Computed values

When Pb3Si3C4Ge2 (space group P3m1) is calculated with LDA, the average DOS within approximately ±0.4 eV of the Fermi level is 0.184 states/eV per atom.

When ScP2 (space group P6/mmm) is calculated with LDA, the enthalpy of formation is -0.6 eV per atom.

We ran PET-OMat-S (machine-learned potential) on YZnPb (space group Imma) and found that its mean atomic volume is 24 Å3/atom.

When ordered CdSe0.5S0.5 (space group Pmn2_1) is calculated with PBE, the minimum optical phonon frequency ω_min at the Γ point (imaginary modes negative) is 38.61 1/cm.

When Nb2CN (space group P4/mmm) is calculated with PET-OMAD-S (machine-learned potential), the mean atomic volume is 11 Å3/atom.

We ran PBE+U on Au2VO3 (space group C2/c) and found that its lattice parameter a is 14.47 angstrom, its b is 10.78 angstrom, its c-axis length is 5.069 angstrom and its conventional-cell β is 106.9 deg.

When YIn3Ga2N6 (space group P3m1) (on the lattice of YSc3Ga2N6) is calculated with r2SCAN0, the calculated direct band gap is 3.407 eV.

When ordered Ge0.25Si0.75 (space group P-4m2) (+3% biaxial strain in the (100) plane) is calculated with MACE-MPA-0 (machine-learned potential), the mean atomic volume is 22 Å3/atom.